| Compound | Case | Method | Remark | Result |
|---|---|---|---|---|
| amorphous In-Ga-Zn-O (In:Ga:Zn = 2:1:2) | O atom (bonded to 1 In, 1 Ga and 1 Zn at 1.81 to 2.11 Å), defect-free, melt-quenched sample 6 | LAK on r2SCAN geometries | such values missed their lab check; a learned potential made the glass | quadrupole coupling C_Q of ¹⁷O 4.23 MHz |
| chlorine-doped rutile GeO<sub>2</sub> (P42/mnm), 2.08% O-site substitution, 1.5×10²¹ cm⁻³ | regularly spaced neutral dopants, constrained to the pristine r2SCAN cell | r2SCAN | not checked against measurements | mean linear lattice strain if the cell were freed 0.966 %; lattice strain along c if the cell were freed 0.771 %; lattice strain perpendicular to c if the cell were freed 1.063 %; linear lattice strain per dopant density 6.47 Å³; computed change in the band gap from the dopants' lattice strain alone -0.382 eV |
| hydroxylated wurtzite ZnO(0001), with 5.6 bridging OH per nm² | C atom (in C9H21O3Ti; bonded to H, O and 2 C; C-O 1.43 Å, C-C 1.52 Å) of the adsorbed product of the step O-H* + Ti(OiPr)4 → O-Ti(OiPr)3* + iPrOH, coverage 0.92 per nm² | r2SCAN ΔSCF on r2SCAN+rVV10 geometries | not checked against measurements; the slab has an unscreened polarization field; the product may have lower forms | core-level C 1s binding-energy shift (relative to C bonded to H, O and 2 C in gaseous Ti(OiPr)4) -2.32 eV; initial-state part of the C 1s shift (relative to C bonded to H, O and 2 C in gaseous Ti(OiPr)4) -1.13 eV; final-state (screening) part of the C 1s shift (relative to C bonded to H, O and 2 C in gaseous Ti(OiPr)4) -1.19 eV |
| adsorbed HCOOH on Mo(110) with preadsorbed N(CH<sub>3</sub>)<sub>2</sub> at 2.7 per nm² | A = 1.12 nm² | RPBE//rev-vdW-DF2 | the same calculation in rev-vdW-DF2 missed its lab check on clean surfaces | adsorption energy (negative if bound) -0.43 eV; change in adsorption energy from the clean surface (positive if weaker) 0.24 eV |
| BPSG dielectric containing three boron and two phosphorus atoms per 14 silicon atoms (represented by Si<sub>28</sub>B<sub>6</sub>P<sub>4</sub>O<sub>75</sub>) | reaction P-O + HCl → P-Cl + H-O of one molecule with one P-O bond, one typical site, d(P–O) = 1.57 Å, ∠P–O–Si = 123°, attacked P coordination 4 O, leaving O coordination 1 P + 1 Si | transition-state theory on r2SCAN+rVV10 | not checked against measurements; the glass is a bond-switching model; no tunnelling or back reaction | log10 of the prefactor in s⁻¹ (including the zero-point term, 25 °C) 12.3; log10 of the prefactor in s⁻¹ (including the zero-point term, 400 °C) 12.4; log10 of the prefactor in s⁻¹ (including the zero-point term, 900 °C) 12.4 |
| clean c-TaN(100) with a distorted structure | surface Ta atom (bonded to 5 N, and to N of the adsorbate; 0.3 Å below the adsorbate-free surface's top heavy atom) beside intact adsorbed NO, surface coverage 0.65 nm⁻² | r2SCAN ΔSCF on r2SCAN+rVV10 geometries | its lab check passed, but had no case like this; the thin slab distorts; the surface is metastable, as it has a lower form; the slab is probably too thin, so it may be 0.4 eV off; its calibration, in a metal, may not carry over; a bond of the surface opens | core-level Ta 4f7/2 binding energy (from the Fermi level, calibrated to one measured line) 24.22 eV |
| reaction Ti(N(CH3)2)3Cp(NH)* → Ti(N(CH3)2)3(Cp)* + NH* on N/Ti-terminated TiN(100) | - | harmonic transition-state theory on RPBE//rev-vdW-DF2 | a much lower path may exist | log10 of the forward rate constant in s⁻¹ (200 °C) 6.1; log10 of the forward rate constant in s⁻¹ (300 °C) 7.9; log10 of the forward rate constant in s⁻¹ (400 °C) 9.2; log10 of the backward rate constant in s⁻¹ (300 °C, per site at unit coverages) 12.7 |
| indium gallium oxide (amorphous, 1 In per 5 Ga) | In atom (neighbours O at 2.04, 2.09, 2.13, 2.13 and 2.39 Å; nearest metal Ga at 3.12 Å; 2.67 Å from the defect) at an O vacancy (charge +2; the missing O was bonded to 1 In and 2 Ga; nearest metals Ga at 2.5 Å, In at 2.7 Å, In at 3.4 Å, Ga at 3.6 Å and Ga at 3.7 Å) | r2SCAN | such values missed their lab check, which had only other elements; a learned potential made the glass; includes a lasting rearrangement of the glass | quadrupole coupling C_Q of ¹¹⁵In -243 MHz; field-gradient asymmetry η 0.60 |